Simulation summary

Crystal, Case, Theory, Result
HfO₂ (polar orthorhombic Pca2₁) doped with In on 12.5% of the cation sublattice and charge-balanced by vacancies on 3.12% of O sites, "stress-free, one quasi-random Hf28In4O62 cell", r2SCAN+rVV10, mean Bader net atomic charge on indium 2.00 e; mean Bader net atomic charge on hafnium 2.73 e; mean Bader net atomic charge on oxygen -1.36 e
polar Pca2₁ phase of ZrO₂ with 6.25 cat.% In and 6.25 cat.% Ta, "stress-free, one quasi-random Zr28In2Ta2O64 cell", r2SCAN+rVV10, mean Bader net atomic charge on indium 2.03 e; mean Bader net atomic charge on zirconium 2.69 e; mean Bader net atomic charge on tantalum 3.04 e; mean Bader net atomic charge on oxygen -1.34 e